BiO2 (100) (C2/c) on an AlInN2 (010) (Pmc2_1) [wurtzite (10-10)] substrate, coincidence cell 2 / r²SCAN+rVV10 with HSE06 band edges / valence band lineup (BiO2 measured from AlInN2): -1.41 eV / conduction band lineup (BiO2 measured from AlInN2): -1.62 eV
Pmc21 InGaN2(010) [wurtzite (10-10)] on Pmn21 Cu2CdSiSe4(110), fit 2 / r²SCAN+rVV10 with HSE06 band edges / valence band lineup (InGaN2 measured from Cu2CdSiSe4): -0.245 eV / conduction band lineup (InGaN2 measured from Cu2CdSiSe4): -0.224 eV
BeF2 (10-10) (P3_121) on a Ba4As2O (101) (I4/mmm) substrate / r²SCAN+rVV10 with HSE06 band edges / valence band lineup (BeF2 measured from Ba4As2O): -8.42 eV / conduction band lineup (BeF2 measured from Ba4As2O): 1.51 eV
F-43m GaP(110) on P4/nmm SrHCl(101), fit 2 / r²SCAN+rVV10 with HSE06 band edges / valence band lineup (GaP measured from SrHCl): 1.98 eV / conduction band lineup (GaP measured from SrHCl): -0.845 eV
Fd-3m ZnGa2O4(100) on I-42d CuAlTe2(001) / r²SCAN+rVV10 with HSE06 band edges / valence band lineup (ZnGa2O4 measured from CuAlTe2): -3.30 eV / conduction band lineup (ZnGa2O4 measured from CuAlTe2): -0.995 eV
Mg2Sn (111) (Fm-3m) on a SiO2 (01-11) (P3_221) substrate, coincidence cell 4 / r²SCAN+rVV10 with HSE06 band edges / valence band lineup (Mg2Sn measured from SiO2): 5.30 eV / conduction band lineup (Mg2Sn measured from SiO2): -2.53 eV
Mg2Ge (111) (Fm-3m) on an InSe (0001) (P6_3/mmc) substrate / r²SCAN+rVV10 with HSE06 band edges / valence band lineup (Mg2Ge measured from InSe): 1.34 eV / conduction band lineup (Mg2Ge measured from InSe): 0.637 eV
MgF2 (101) (P4_2/mnm) on a Mg2PN3 (100) (Cmc2_1) substrate / r²SCAN+rVV10 with HSE06 band edges / valence band lineup (MgF2 measured from Mg2PN3): -4.54 eV / conduction band lineup (MgF2 measured from Mg2PN3): -0.0580 eV
Bi2In4S9 (001) (P2_1/m) on an AlSb (110) (F-43m) substrate / r²SCAN+rVV10 with HSE06 band edges / valence band lineup (Bi2In4S9 measured from AlSb): -1.51 eV / conduction band lineup (Bi2In4S9 measured from AlSb): -0.758 eV
P-4m2 Si3Ge(110) [diamond structure (100)] on P4/nmm NdOCl(001) / r²SCAN+rVV10 with HSE06 band edges (remark: 4f levels left out) / valence band lineup (Si3Ge measured from NdOCl): 2.49 eV / conduction band lineup (Si3Ge measured from NdOCl): -2.62 eV
R3m InSe(0001) on C2/m Lu2Si2O7(010) / r²SCAN+rVV10 with HSE06 band edges / valence band lineup (InSe measured from Lu2Si2O7): 1.02 eV / conduction band lineup (InSe measured from Lu2Si2O7): -4.58 eV
Y2MoO6 (010) (C2/c) on a TaON (100) (P2_1/c) substrate / r²SCAN+rVV10 with HSE06 band edges / valence band lineup (Y2MoO6 measured from TaON): -0.655 eV / conduction band lineup (Y2MoO6 measured from TaON): -0.401 eV
RuTe2 (110) (Pa-3) on a ZrSe3 (001) (P2_1/m) substrate / r²SCAN+rVV10 with HSE06 band edges / valence band lineup (RuTe2 measured from ZrSe3): -0.501 eV / conduction band lineup (RuTe2 measured from ZrSe3): -0.747 eV
Al4C3 (0001) (R-3m) on a MgAl2O4 (111) (Fd-3m) substrate / r²SCAN+rVV10 with HSE06 band edges / valence band lineup (Al4C3 measured from MgAl2O4): 2.82 eV / conduction band lineup (Al4C3 measured from MgAl2O4): -2.30 eV
P-3m1 Sm2O2Se(01-11) on R-3m KLaO2(10-14) / r²SCAN+rVV10 with HSE06 band edges (remark: 4f levels left out) / valence band lineup (Sm2O2Se measured from KLaO2): 1.15 eV / conduction band lineup (Sm2O2Se measured from KLaO2): -1.00 eV
K2PdCl4 (111) (P4/mmm) on a SnO2 (100) (P4_2/mnm) substrate / r²SCAN+rVV10 with HSE06 band edges / valence band lineup (K2PdCl4 measured from SnO2): 1.24 eV / conduction band lineup (K2PdCl4 measured from SnO2): 1.43 eV